Computed values

DFT (r2SCAN) run on NbTiAl10 (space group P312) finished: density of states within about 0.4 eV of the Fermi level = 0.591 states/eV per atom
DFT-PBEsol run on tetragonal C4HfNb2V (space group P4/mmm) finished: elastic constant C33 = 653.8 GPa, elastic constant C44 = 178.5 GPa, Poisson's ratio (Hill average) = 0.212, longitudinal speed of sound in a polycrystal = 8.065 km/s, transverse speed of sound in a polycrystal = 4.873 km/s, elastic Debye temperature = 725.3 K
MACE-MPA-0+D3(BJ) (machine-learned potential) run on rhombohedral LaNbO6Sr2 (space group R-3) finished: lowest optical phonon at the zone centre (negative if imaginary) = 61.20 cm⁻¹
DFT (r2SCAN) run on CaWO4 (space group I41/a), -3% uniaxial strain along [001] finished: computed band gap = 4.57 eV
DFT (LDA) run on rhombohedral C3Si4Sn3 (space group R3m), (0001) plane strained biaxially by +3%, remaining dimensions unchanged (remark: doubtful) finished: density of states within about 0.2 eV of the Fermi level = 0.175 states/eV per atom
r²SCAN+rVV10 run on hexagonal SSnTe (space group P-6m2), constrained to the TiSTe lattice (remark: without LO-TO splitting) finished: highest zone-center phonon = 342 cm-1
DFT (r2SCAN) run on orthorhombic As2SeTe2 (space group Immm) finished: density = 6.043 g/cm³, mean distance to the nearest neighbour = 2.778 Å, lattice constant a = 3.900 Å, lattice constant b = 5.814 Å, lattice constant c = 11.73 Å, mean distance from the As site to its 6 nearest neighbours = 2.825 Å
hybrid DFT (HSE06) run on tetragonal CSi (space group P4_2/mnm), -3% strain applied along the [100] axis finished: computed band gap = 2.98 eV [experiment: unstrained CSi (6H, P63mc): band gap = 3.03 eV (0 K, indirect)]
DFT (r2SCAN) run on trigonal As2CaCu2Sr (space group P-3m1) finished: bulk modulus = 67 GPa
DFT (LDA) run on hexagonal CoSiTi (space group P-62m) finished: volume = 12.2 Å³/atom
vdW-DF-cx run on tetragonal AgCu2GaO4 (space group I-42m) (remark: doubtful: it relaxed to a cell whose proportions differ from the given one's by over 8%) finished: density of states within about 0.2 eV of the Fermi level = 0.683 states/eV per atom, largest spin moment on one atom = 0.000 μB
DFT (r2SCAN) run on orthorhombic BaO3Sr2 (space group Immm) finished: formation energy = -2.88 eV/atom
DFT (LDA) run on Ti6Al2InN3 (space group C2/m) (remark: doubtful: it includes the strain energy of another functional's geometry) finished: energy of mixing from Ti2InN and Ti2AlN in the R-3m structure = 1.841 meV/atom
DFT-PBEsol run on orthorhombic GeMg2O4 (space group Fddd) finished: hole mass (harmonic mean over directions) = 1.460 m_e, shear modulus (Hill average) = 53.76 GPa, Young's modulus (Hill average) = 140.0 GPa, energy relative to the Fd-3m structure = 113.0 meV/atom, Poisson's ratio (Hill average) = 0.302 [experiment: GeMg2O4 (spinel, Fd-3m): shear modulus = 110 GPa (single crystal, 298 K)]
PET-OMAD-S (machine-learned potential) run on monoclinic BGaP2 (space group Cm) finished: volume = 15.4 Å³/atom
DFT (r2SCAN) run on Cs2CuCl (space group Cmcm), on the lattice of Cs2AgCl (remark: without LO-TO splitting) finished: highest zone-center phonon = 133 cm-1